With LDA, we obtain for the (10-10) hexagonal Hf3Sb2S3 surface [P-62m, #189] (12.5 Å film) a work function Φ of 4.61 eV.
Calculations on the (101) CuAl2-type NiZr2 surface (10.2 Å film) with LDA yield a work function Φ of 3.79 eV.
Calculations on a nanosheet of SnTiS2TeSe with PBE (remark: doubtful) yield a work function Φ of 5.54 eV.
Calculations on the (010) orthorhombic NbTiSi4 surface [Amm2, #38] (7.0 Å film) with PBE yield a work function Φ of 4.53 eV.
Calculations on the (010) orthorhombic NiPtSi2 surface [Pmc2_1, #26] (17.6 Å film) with LDA yield a work function Φ of 4.87 eV.
With PBE, we obtain for the (11-20) rhombohedral W2NbHfC3 surface [R3m, #160] (4.7 Å film) a work function Φ of 3.85 eV.
Calculations on the (010) orthorhombic TiHfN2 surface [Pmmn, #59] (4.4 Å film) with PBEsol yield a work function Φ of 2.90 eV.
With LDA, we obtain for the (010) monoclinic CoGe surface (9.3 Å film) a work function Φ of 4.95 eV.
With PBE, we obtain for the (110) cubic AlFe surface [Pm-3m, #221] (10.2 Å film) a work function Φ of 4.55 eV.
Calculations on the (100) tetragonal WHfTe8 surface [P422, #89] (6.5 Å film) with PW91 yield a work function Φ of 4.67 eV.
Calculations on a (11-20) film of Bi (about 9 Å thick) with PBEsol yield a work function Φ of 4.14 eV.
Calculations on a (001) film of Ag (about 10 Å thick) with PBE yield a work function Φ of 4.29 eV.
With PBE, we obtain for the (100) D022 Pt3V surface (3.8 Å film) a work function Φ of 5.06 eV.
With r²SCAN, we obtain for the (100) monoclinic Al3Cu4 surface [C2/m, #12] (8.4 Å film) a work function Φ of 4.45 eV.
With rev-vdW-DF2, we obtain for the (010) orthorhombic TiGeSi surface [Fdd2, #43] (8.6 Å film) a work function Φ of 4.19 eV.
Calculations on a (100) film of ZrTiSi2 (about 7 Å thick (on the ordered crystal's own axes)) with PBE yield a work function Φ of 3.73 eV.